DFT results

HfZrNi2Al2 in Amm2 / DFT-PBE / density of states within about 0.4 eV of the Fermi energy 0.501 states/eV per atom
orthorhombic TiNiSi in Pnma, +2% biaxial strain in the (001) plane / DFT-PBE / density of states within about 0.4 eV of the Fermi energy 0.604 states/eV per atom / strain energy per atom 9.622 meV/atom / mean in-plane stress (negative in compression) 5.877 GPa